C₄NbW₃ (100) surface (Imm2), 7.4 Å thick film by DFT (LDA) => workfunction 4.7 eV
AuCo₂Mn (110) surface (Pmm2), 8.6 Å thick film by DFT-PBE => workfunction 4.6 eV
AlLuNiRe (110) surface (F4̄3m), 4.4 Å thick film by DFT-PBE => workfunction 2.9 eV
GeSiW (110) surface (I4mm), 11.5 Å thick film by SCAN => workfunction 4.4 eV
fluorite-type CoSi₂ (110) surface (Fm3̄m), 9.5 Å thick film by DFT-PBE => workfunction 4.8 eV; vs observed: CoSi2 (Fm-3m): work function = 4.62 eV (polycrystal)
CNb₂, (10-10) film, approximately 8 Å thick, with Mo on the outermost Nb sites by DFT-PBEsol => workfunction 3.8 eV
Sb₂Se₃, Ge_Sb (6-fold site) in a sheet, x_Ge = 12.5% by DFT-PBEsol => workfunction 5.1 eV
Ge₂IrNiPd₂ (001) surface (P4̄m2), 19.1 Å thick film by DFT-PBEsol => workfunction 4.8 eV
NiSi2 (Fm-3m), (110) surface, 7.6 Å film by DFT (r2SCAN) => workfunction 4.6 eV; vs observed: NiSi2 (Fm-3m): work function = 5.03 eV
PdAuIn4Sb4 (C222), (010) surface, 5.9 Å film by DFT-PBEsol => workfunction 4.1 eV
NbS₈TaW₂, I_S (next to 1 Nb, 1 Ta and 1 W) in a sheet, site fraction 1/24 by r2SCAN+SOC (remark: doubtful) => workfunction 5.6 eV
hcp Rh (0001) surface, 15.2 Å thick film by rSCAN => workfunction 5.3 eV; vs observed: Rh (fcc, Fm-3m): work function = 4.75 eV (polycrystal)